Computed values

Zr5AlSb3 in P63/mcm, #193, Hg dopant on an Al site, 1 out of 4 by PBEsol -> DOS near EF (about ±0.4 eV) 0.499 states/eV per atom
GaAl5P4As2 in P3m1, #156, neutral Al-on-As antisite (next to 4 Al), 36-atom cell, μi = μi(pure element) by r2SCAN+D4 (remark: doubtful: it includes the strain energy of another functional's geometry) -> energy of formation 4.27 eV